First-principles data

antipolar o-ZrO2 (Pbca) with 6.25% Fe cation substitution compensated by 1.56% vacancies on the O sublattice, cell and ions relaxed to zero stress, single Zr30Fe2O63 SQS cell by HSE06 on r2SCAN+rVV10 geometries (remark: not checked against measurements) => energy of the highest filled state with respect to the polar Pca2_1 phase's, with the anions as the alignment reference -0.08 eV, CBM position referenced to the CBM of the polar Pca21 phase, using anion alignment -0.30 eV